DFT results

| Formula | Space group | Theory | Result |
|---|---|---|---|
| W12Po2Se11S11 | #143 | r²SCAN with spin-orbit coupling | r2SCAN Rashba fraction of the CBM spin texture 0.00 %; valley splitting at the valence band maximum (r2SCAN) 0.000 meV |
| Cd10P2O4S9F4 | #82 | r²SCAN with spin-orbit coupling | r2SCAN Rashba fraction of the CBM spin texture 0.00 %; valley splitting at the valence band maximum (r2SCAN) 0.000 meV |
| ZnBeSnSiN4 | Pc | r²SCAN with spin-orbit coupling | r2SCAN Rashba fraction of the CBM spin texture 0.00 %; valley splitting at the valence band maximum (r2SCAN) 0.000 meV |
| La7BiO12 | R-3 | r²SCAN with spin-orbit coupling | r2SCAN Rashba fraction of the CBM spin texture 0.00 %; valley splitting at the valence band maximum (r2SCAN) 0.000 meV |
| Hg2GeTe4 | #82 | r²SCAN with spin-orbit coupling | r2SCAN Rashba fraction of the CBM spin texture 0.00 %; fraction of the CBM spin texture along a single axis (r2SCAN) 50 %; overall proportion of CBM spin polarization along one axis from r2SCAN 50 %; valley splitting at the valence band maximum (r2SCAN) 0.000 meV |
| LiAsTeO6 | P42nm | r²SCAN with spin-orbit coupling | r2SCAN Rashba fraction of the CBM spin texture 0.00 %; valley splitting at the valence band maximum (r2SCAN) 0.000 meV |